First-principles data

Cr2PAs (P-6m2) (at 1.5 GPa) was studied in PBE, where its volume equals 14.7 Å³/atom.
TaSi₅C₅Sn (P3, no. 143) was studied in PET-OMat-S (machine-learned potential), where its volume equals 12.4 Å³/atom.